Simulation summary

[r2SCAN with semicore states] amorphous InGaZnO4 of low density (5.24 g/cm³), O atom (bonded to 3 In and 1 Zn at 2.02 to 2.64 Å), defect-free, quenched sample 3 (remark: such values missed their lab check; a learned potential made the glass): ¹⁷O quadrupole coupling constant (C_Q) = 2.67 MHz
[DFT (r2SCAN)] SnS-type GeSe monolayer, -1% in-plane biaxial strain, relaxed starting from a polar phase (remark: not checked against measurements): lattice constant along the armchair direction = 4.705 Å, lattice parameter in the zigzag direction = 3.715 Å, distance between the top and bottom atomic planes = 2.61 Å, polar cation displacement along the armchair direction = 0.617 Å, in-plane polarization P_2D = 519 pC/m, effective charge per metal atom averaged over the polar displacement = 4.6 e
[HSE06 (relaxed in HSE06)] O vacancy in amorphous In–Ga–Zn–O with a cation ratio In:Ga:Zn of 3:1:2 (remark: a learned potential made the glass; not checked against measurements; the RPA puts such levels lower in energy; some of its traps are shallow in r2SCAN, and may ionise in a larger cell): standard deviation over samples of the +2/0 occupancy level, each charge at its most stable site = 0.17 eV
[r2SCAN+rVV10] slab model of the orthorhombic Pbcn HfO2 (011) surface (free-standing, 3 cation layers), hkl relative to a 4.9 Å × 5.7 Å × 5.2 Å cell, unpassivated (remark: not checked against measurements; the film left that phase as it relaxed, and what it became depends on the search): interlayer separation Δz between cation planes 1 and 2 (plane 1 at the surface, two-face average) = 1.569 Å